Ca3IrAl3Si2 (space group P-62m), (10-10) surface, 17.8 Å film by rMS-RPBEl -> WF 2.64 eV
Ta4C2SbAs (space group P-6m2), point defect Si_As, sublattice concentration 1/4 by DFT-PBEsol -> substitution energy 0.40 eV
YNiGe2 (space group Cmcm), (0 0 1) face, thickness t = 4.1 Å by DFT (LDA) -> WF 4.43 eV
Y4Se3O2 (space group C2/m), point defect S_Se (6-fold site), sublattice concentration 1/9 by DFT (LDA) -> DOS within ~0.4 eV of EF 0.324 states/eV per atom
W4S4TeSe3 (space group Cm) by rev-vdW-DF2 -> CBM effective mass 0.43 m_0
Cs2CaI2Cl2 (space group I4/mmm) by PET-MAD-S 1.6 (machine-learned potential) -> elastic constant C44 4.55 GPa, highest zone-center phonon frequency of the computed cell 246.6 cm-1, Poisson's ratio (Hill) 0.301, speed of sound (longitudinal, polycrystalline) 2.562 km/s, polycrystalline transverse sound velocity 1.368 km/s, Debye characteristic temperature from elastic data 126.5 K
TaNb11 (space group Immm), (0 0 1) face, thickness t = 9.8 Å by r2SCAN+SOC -> DOS within ~0.2 eV of EF 0.892 states/eV per atom
SnPb5S3Te2Se (space group Cm) by DFT (r2SCAN) -> median photon energy hν for optical transitions 2.760 eV, E_mix (ref. SnPb5S3Te3 and SnPb5S3Se3, both Cm) -2.886 meV atom⁻¹
TaRu3Co2Al4 (space group Amm2), (0 1 0) face, thickness t = 8.4 Å by hybrid DFT (HSE06) (remark: doubtful) -> WF 4.62 eV
HfPt2Au, (110) slab, thickness of about 12 Å, with substitution of the outermost Au by Pd by hybrid DFT (HSE06) -> calculated band-gap energy 0.00 eV
NaNpCO5 (space group Pmn2_1) by HSEsol -> calculated band-gap energy 3.80 eV
KNa2YCl6 (space group R3), point defect O_Cl (site 1 of 2), sublattice concentration 1/18 by hybrid DFT (HSE06) -> substitution energy 2.19 eV
Mn5BeTe6 (space group Cm) by DFT (r2SCAN) (remark: not the ground state) -> ΔEf -0.52 eV atom⁻¹
Sr3Mg2Al4 (space group C2/m), (010) surface, 9.6 Å film by vdW-DF3-opt1 (remark: doubtful: it includes the strain energy of another functional's geometry) -> surface energy γ 0.81 J/m²
Sc4Mn4SiGe3 (space group Pm) by DFT-PBEsol (remark: not the ground state) -> ΔEf -0.59 eV atom⁻¹
Ga8Se5S3 (space group P3m1), neutral Se vacancy (site 4 of 5), 48-atom cell, from the pure elements by optPBE-vdW (remark: doubtful: it includes the strain energy of another functional's geometry) -> ΔEf 2.17 eV